r2SCAN+rVV10 run on Ta single atom on suspended monolayer h-BN with a single V_N defect (remark: not checked against measurements; a trap on the path costs more to leave; from below, a trap on the path costs more to leave; leaving the opening costs more) finished: activation energy for passing through the sheet from above, starting from the landing site = 2.05 eV, Ea for penetration of the sheet from below, from the landing site = 2.06 eV